First-principles data

- clean RuAl(110) surface, surface Ru atom (bonded to 6 Al and 4 Ru, and to Si and Br of the adsorbate; 0.2 Å above the adsorbate-free surface's top heavy atom) beside reacted SiBr4 (split into BrSi (on Ru), 2 × Br (on Al and Ru) and Br (on Ru)), areal coverage of 1.00 per square nanometer: RPBE ΔSCF on r²SCAN+rVV10 geometries (remark: its lab check passed, but had no case like this; other products may be lower) Ru 3d5/2 core-level shift with respect to the substrate line 0.38 eV